Simulation summary

bare Ta(110) surface, ordered monolayer of the carboxylic acid C13H23F3O2 (R-COOH → RCOO* + ½ H2, R = 12,12,12-trifluorododecyl), coverage 4.35 molecules nm⁻², 1 per surface cell / r2SCAN+rVV10 on rev-vdW-DF2 geometries (remark: not checked against measurements) / work function of the uncoated surface: 5.01 eV
bare Mo(110) surface, ordered monolayer of the carboxylic acid C8H8O2 (R-COOH → RCOO* + ½ H2, R = benzyl), coverage 3.58 molecules nm⁻², 1 per surface cell / rev-vdW-DF2 (remark: not checked against measurements) / work function of the uncoated surface: 4.86 eV
clean (110) facet of NiAl, ordered monolayer of the thiol C4H10S (R-SH → RS* + ½ H2, R = butyl), coverage 3.46 molecules nm⁻², 2 per surface cell / optB88-vdW on rev-vdW-DF2 geometries (remark: not checked against measurements; noisy by about 0.05 eV) / work function of the uncoated surface: 4.88 eV